Simulation summary

Compound & Symmetry & System & Method & Remark & Calculated electronic band gap [eV] \\
\hline
PuIn2 & Cmmm & +0.75% biaxial strain in the (100) plane & TASK & not the ground state & 0.00 \\
monoclinic CoRuBa$_{2}$O$_{6}$ & C2/m & lattice parameters set to Sr$_{2}$RuCoO$_{6}$ values & HSE06 & doubtful & 1.25 \\
hexagonal Mg$_{5}$FeY$_{3}$ & P$\bar{6}$2m & - & HSE06 & not the ground state & 0.00 \\
monoclinic Cu$_{3}$Ag$_{5}$ & P2/m & biaxially strained by -0.8% in the (001) plane & r²SCAN+SOC & - & 0.00 \\